First-principles data

amorphous InGaZnO_x (In/Ga/Zn molar ratio 1/1/2), O atom (bonded to 2 In and 2 Zn; 2.59 Å from the defect) at an O vacancy holding one H (charge +1; as H on metal; the missing O was bonded to 2 In and 2 Zn; nearest metals Zn at 1.8 Å, In at 2.1 Å, In at 2.3 Å, Zn at 2.5 Å and In at 3.1 Å) / DFT (r2SCAN) (remark: such values missed their lab check; a learned potential made the glass) / NQCC C_Q for ¹⁷O: 1.62 MHz / quadrupole asymmetry parameter η: 0.36
superlattice of alternating (001) layers of anatase TiO2 and SiO2, 2 and 2 cation planes in turn, stress-free, space group P21/m, the ideal anatase cell's axes a ≤ b / PBEsol on r2SCAN+rVV10 geometries (remark: not checked against measurements) / mean Born dynamical charge of silicon in the a direction: 3.86 e / average Born effective charge of Si along the b axis: 3.91 e / mean silicon Born dynamical charge along c: 4.46 e / mean Born dynamical charge of titanium in the a direction: 5.86 e / average Born effective charge of Ti along the b axis: 5.36 e / mean titanium Born dynamical charge along c: 3.93 e
wurtzite AlN with 4.17% Li and 4.17% V on the cation sublattice, stress-free, one quasi-random Al44Li2V2N48 cell / r2SCAN+rVV10 / effective CN of N: 3.9 / average bond length lav of N: 1.887 Å
cubic indium phosphide (space group F-43m, cubic), Li_In center, with the pure elements as reservoirs / rev-vdW-DF2 with HSE06 band edges (remark: not checked against measurements) / defect formation energy with EF halfway between the VBM and CBM: 0.70 eV / favoured charge state with the Fermi energy at the middle of the band gap: -2 e
otherwise hydrogen-covered silicon (001)-(2×1) surface, reaction SiHCl3(g) → SiCl3* + H* (dissociative adsorption) at the two atoms of one dimer (bare Si and bare Si), 2.36 nm² cell / transition-state theory on rev-vdW-DF2//r2SCAN+rVV10 (remark: r2SCAN+rVV10 missed its lab check on barriers) / log10 k (s⁻¹) for barrier crossing from the adsorbed state, 800 °C: 10.3 / log10 k (s⁻¹) for barrier crossing from the adsorbed state, 1000 °C: 10.5
erbium-doped zinc blende AlN, 4.17 at.% on the cation sublattice, stress-free, one quasi-random Al46Er2N48 cell / r2SCAN+rVV10 (remark: not checked against measurements) / lattice parameter a: 4.400 Å
Y-doped wurtzite AlN with Y on 8.33% of cation sites, (0001) film at -2% biaxial strain, one quasi-random Al44Y4N48 cell / DFT (LDA) (remark: not checked against measurements) / low-frequency dielectric constant for E ⊥ c, clamped cell: 8.56 / εzz (static, z ∥ c) at constant strain: 10.16
amorphous HfO2 with 6.7 OH per nm², reaction Hf(NMe2)4 → HfC8H24N4(H)* (in which the surface's O-H bond parts, with what it took from the surface in brackets; Hf(NMe2)4 = tetrakis(dimethylamido)hafnium) at a full inhibitor layer of benzenethiol (bound by PhSH + OH* → C6H5S* + H2O; 4.2 per nm²), less one molecule per cell,, 1.19 nm² cell / optB88-vdW//r2SCAN+rVV10 (remark: not checked against measurements; an unconfirmed saddle; one patch of a glass that a learned potential made) / ETS relative to the separated reactants: -0.97 eV / ΔE‡ (from the adsorbed state): 0.19 eV / shift of the transition-state energy by the inhibitor, inhibited less uninhibited surface, each at its best site: 1.31 eV